Computed values

the gas-phase dissociative electron attachment e⁻ + SnMe3 → SnMe2⁻ + CH3 by B2GP-PLYP-D3(BJ)//ωB97X-D3(BJ) (remark: not checked against measurements) => thermochemical threshold energy at 0 K 0.87 eV